{"compound": "CdGa2SiO6", "space_group": "R3", "method": "HLE16", "mean electronic relative permittivity": 3.586, "long-wavelength refractive index (mean over directions)": 1.894, "birefringence (extraordinary less ordinary index)": -0.018}
{"compound": "tetragonal LaLuCu2O2Se2", "space_group": "P4mm, no. 99", "method": "r²SCAN", "calculated band gap [eV]": 1.48}
{"compound": "tetragonal MgLi2SnS4", "space_group": "I-42m, no. 121", "method": "r²SCAN", "highest zone-centre vibration of the computed cell [cm⁻¹]": 372.1}
{"compound": "hexagonal HfGe", "space_group": "P63/mmc, no. 194", "system": "started as wurtzite", "method": "MS2", "volume [Å³/atom]": 24.0}
{"compound": "tetragonal HfIn", "space_group": "P4/nmm, no. 129", "method": "HSE", "density of states within about 0.2 eV of the Fermi level [states/eV per atom]": 0.505, "mean Fermi velocity [10⁵ m/s]": 5.240}
{"compound": "tetragonal GaMoO4F", "space_group": "P4/nmm, no. 129", "system": "at 4 GPa", "method": "HSE12s", "lowest optical phonon at the zone centre (negative if imaginary) [cm⁻¹]": -89.76}
{"compound": "rhombohedral Mg4HgSTe4", "space_group": "R3m, no. 160", "method": "HSE", "calculated smallest direct gap [eV]": 1.469, "hole mass (harmonic mean over directions) [m_e]": 0.295}
{"compound": "hexagonal IrAgZn4Si2", "space_group": "P-6m2, no. 187", "method": "HSE", "calculated band gap [eV]": 0.00}